First-principles data

DFT (r2SCAN) gives platinum replacing titanium (Pt_Ti) (6-fold site) in epsilon-TiO (1 in 18) a lattice constant a of 5.040 Å, a lattice constant c of 2.901 Å, a mean distance from the doped site to its 6 nearest neighbours of 2.342 Å and a change in volume per atom of 2.779 %.
DFT-PBEsol gives indium replacing palladium (In_Pd) (next to 8 Pd and 3 Te) in Pd8GaTe2 [P-1, #2] (1 in 24) a lattice constant a of 4.425 Å, a lattice constant b of 6.794 Å, a lattice constant c of 7.224 Å, a mean distance from the doped site to its 11 nearest neighbours of 2.921 Å and a change in volume per atom of 1.710 %.
DFT (r2SCAN) gives Y4AlSe2 [P2_1/m, #11] a lattice constant a of 4.007 Å, a lattice constant b of 13.81 Å and a lattice constant c of 6.981 Å.
DFT (r2SCAN) predicts that Sr2MgGa3Sn4 [P-4m2] has a lattice constant a of 4.979 Å and a lattice constant c of 10.81 Å.
DFT (r2SCAN) gives Sn substituting for Mg (site 1 of 2) in Mg2ZrFeRh4 [P4/mmm] (1 in 8) a lattice constant a of 4.390 Å, a lattice constant c of 6.281 Å, a mean distance from the doped site to its 8 nearest neighbours of 2.673 Å and a change in volume per atom of 1.090 %.
DFT (r2SCAN) predicts that chlorine replacing nitrogen (Cl_N) (site 2 of 7) in HfZr5TiN7 [Cm, #8] (1 in 21) has a lattice constant a of 5.602 Å, a lattice constant b of 3.233 Å, a lattice constant c of 18.57 Å, a mean distance from the doped site to its 6 nearest neighbours of 2.562 Å and a change in volume per atom of 2.692 %.
DFT (r2SCAN) predicts that beryllium replacing magnesium (Be_Mg) (site 1 of 2) in ordered Mg0.375Cd0.375Zn0.25S [P-4, #81] (1 in 6) has a lattice constant a of 5.633 Å, a lattice constant c of 11.17 Å, a mean distance from the doped site to its 4 nearest neighbours of 2.165 Å and a change in volume per atom of -2.827 %.
r²SCAN+D3(BJ) gives Mg substituting for Si in orthorhombic SiSe2 [Ibam] (1 in 12) a lattice constant a of 5.613 Å, a lattice constant b of 10.16 Å, a lattice constant c of 5.889 Å, a mean distance from the doped site to its 4 nearest neighbours of 2.556 Å and a change in volume per atom of -0.134 %.